Simulation summary

- β-CuI (No. 164): r2SCAN+rVV10 shifted to the HSE06 gap ordinary refractive index at 589 nm 2.40, refractive index along the c axis at 589 nm 2.49 [experiment: CuI (F-43m): refractive index = 2.346 (at 589 nm, 298 K); CuI (phase not stated): refractive index = 2.346 (at 589 nm, cubic form)]
- C8H12FNO4S (P-1): r2SCAN+rVV10 shifted to the HSE06 gap refractive index n at 39° from [010] (λ = 589 nm) 1.55, n at 589 nm along the indicatrix axis 47° from the crystallographic c axis 1.67, refractive index at 589 nm in a direction 24° from the a axis 1.78
- Ba1 O3 Pt1 (No. 186): r2SCAN shifted to the HSE06 gap ordinary refractive index at 589 nm 2.14, refractive index along the c axis at 589 nm 2.44
- TlCd3(CO3)4 (R32): r2SCAN shifted to the HSE06 gap ordinary refractive index at 589 nm 1.94, refractive index along the c axis at 589 nm 1.74